Computed values

monoclinic HfO2 in P21/c, C on O's site next to Ca on Hf's site, charge 0, spin 1, on the O site with 3 Hf at a mean 2.08 Å, about C1 symmetry, nucleus: Hf with 6 O at 2.10 to 2.17 Å and 1 C at 2.34 Å, 2.34 Å from the atom with the most spin by DD-PBE0 on HSE06 geometries (remark: the isotropic part lacks core polarization) → isotropic hyperfine coupling constant of ¹⁷⁷Hf 54.5 MHz, dipolar ¹⁷⁷Hf hyperfine coupling constant T (A∥ = a_iso + 2T) 5.29 MHz